DFT results

* Ca2 H3 O6 P1 (P-62m), +3.6% uniaxial strain along [0001]: LDA (remark: doubtful) hole eff. mass (directional harmonic avg.) 3.955 m_0
* Al1 Cu1 La2 (P4/mmm): GGA-PBE ΔE_f -0.2 eV atom⁻¹
* PtTe2 (P-3m1), +2% biaxial strain in the (10-10) plane: PBE+D3(BJ) (remark: without LO-TO splitting) highest-frequency Γ mode without LO–TO splitting 169 cm⁻¹
* K1 Na1 Nb1 O6 Sb1 (F-43m), +3% biaxial strain in the (110) plane: HSE06@PBE computed E_g 3.6 eV
* Ga5Al3N8 (Cm), Cm order with 58% unlike pairs: GGA-PBEsol mass per unit volume 5.099 g/cc, avg. NN distance r_NN 1.908 angstrom, a-axis length 10.24 angstrom, unit cell dimension b 6.311 angstrom, lattice constant c 7.482 angstrom, conventional unit cell angle β 133.1 degrees
* Na2 O1 (P63/mmc): r²SCAN computed minimum direct band gap 2.510 eV
* In1 Mn1 O3 (P63/mmc), -1.6% biaxial strain in the (0001) plane: TPSS (remark: not the ground state) net spin moment 0.7 μ_B/atom
* Hf1 N2 Zr1 (P-6m2), +1.2% uniaxial strain along [0001]: GGA-PBE avg. transverse strain ε_T -0.211 %
* Al2 As1 P1 (P-4m2), on the lattice of Ga2AsP: GGA-PBE minimum optical phonon frequency ω_min at the Γ point (imaginary modes negative) 121.3 cm⁻¹, average electronic part of the relative permittivity 8.814, orientationally averaged refractive index in the long-wavelength limit 2.969
* I2 Li4 Se2 Sr1 (P4/mmm), +2% uniaxial strain along [110], other dimensions held: RPBE hole eff. mass (directional harmonic avg.) 0.804 m_0, energy difference ΔE with respect to the unstrained lattice 1.522 meV atom⁻¹, uniaxial stress (+ tensile, − compressive) 0.779 GPa
* O2 Si1 (C2), +0.75% biaxial strain in the (001) plane: GGA-PBE a-axis length 7.721 angstrom, unit cell dimension b 12.16 angstrom, lattice constant c 4.948 angstrom, mass per unit volume 1.882 g/cc, avg. NN distance r_NN 1.630 angstrom, minimum distance from Si to its nearest neighbors 1.619 angstrom [experimental value: unstrained O2 Si1 (phase not stated): density = 2.65 g/cm³ (crystalline)]
* β-Si3N4 (P63/m), -1% uniaxial strain along [1-100]: GGA-PBE a-axis length 7.614 angstrom, lattice constant c 2.930 angstrom, mass per unit volume 3.144 g/cc, avg. NN distance r_NN 1.741 angstrom, minimum distance from N to its nearest neighbors 1.737 angstrom, first-shell N bond distance (max.) 1.749 angstrom [experimental value: unstrained Si3N4 (β, P63/m): a = 7.59, c = 2.9 Å, density = 3.21 g/cm³ (X-ray)]